According to rev-vdW-DF2//r2SCAN+rVV10, SiF₄ adsorption on the bare alpha-quartz SiO₂(0001) slab capped by siloxane bridges (non-dissociative adsorption, θ = 0.70 nm⁻²) (remark: not checked against measurements) has an adsorption energy (negative if bound) of -0.20 eV.